Computed values

With vdW-DF-C09, we obtain for SbGa3Se4TeS (Cm, no. 8) (remark: doubtful: it includes the strain energy of another functional's geometry) an E_mix (ref. SbGa3Se4Te2 and SbGa3Se4S2, both Cm) of 18.75 meV atom⁻¹.